First-principles data

Task: estimate the HSE06 result for Gd7Ni8SbO16 (space group C2/m, #12).
Answer: theoretical band gap 2.42 eV

Q: What does HSE06 give for Rb2CuTaS4 (space group Fddd, #70)?
A: The theoretical band gap is 3.42 eV.